DFT results

compound; symmetry; system; functional; remark; relative energy E_rel (reference: I4/mmm structure) [meV/atom]
Nb2O5; Pbam; -; DFT-PBEsol; -; -72.17
low cristobalite (silica); -; -; DFT-PBEsol; -; -9.24
Ta2O5; Cmmm; -; DFT-PBE; doubtful: it includes the strain energy of another functional's geometry; -114.9
BaS2; Cmce; -; PBE+D3; doubtful: it includes the strain energy of another functional's geometry; -33.29
CsCl-type lithium chloride; -; -; DFT (LDA); -; 207.2
tungsten mononitride (WN); P63/mmc; -; TPSS; doubtful: it includes the strain energy of another functional's geometry; -191.8
mercurous iodide (HgI); F-43m; -; SevenNet-0 (machine-learned potential); doubtful: it includes the strain energy of another functional's geometry; 196.7
copper (Cu); Fm-3m; -; rSCAN; doubtful: it includes the strain energy of another functional's geometry; -39.04
cupric oxide (CuO); P63mc; -; LDA (VWN); doubtful: it includes the strain energy of another functional's geometry; 31.95
AgCsO; I4/mmm; started as I4/m; DFT-PBEsol; -; -0.01